calcium zinc nitride Ca₂ZnN₂ (I4/mmm, no. 139), +2.4% equibiaxial strain in (001), other strain components zero | DFT (PBEsol) (remark: doubtful) | static dielectric constant: 18
MgH₄O₂Cl₂ (C2/m, no. 12), +3.38% shear, axes [001] and [010] | DFT (PBE) | calculated smallest direct gap: 5.430 eV